When Ba3HgCrO6 (space group C2/c) is calculated with PBE+U, the V/N is 16.4 Å³/atom.
We ran PBE+U on EuFe4Si2 (space group P42/mnm) and found that its V/N is 14.0 Å³/atom.